Calculated properties

Compound	Case	Theory	Remark	Result
Ag at the coincidence interface of Cu(111) with two sheets of 2H-MoS2	one solute atom per 1.04 nm², matched at 19:12 surface cells, rotated by 6.6°, MoS2 strained by -0.2% and -0.2%	r2SCAN+rVV10	not checked against measurements; an idealized interface, with no sites tried inside the MoS2	surface segregation energy E_seg^surf relative to substitution in bulk Cu, solute on the Cu fracture surface (negative if bound) -0.59 eV
Ta at the Σ13 symmetric tilt grain boundary of fcc Cu with boundary plane (510) and tilt axis [001]	Γ = 1/0.98 atoms/nm²	DFT (r2SCAN)	not checked against measurements	surface binding energy of the solute relative to a substitutional site in bulk Cu, negative for binding, for the site inherited from the cleaved boundary 0.64 eV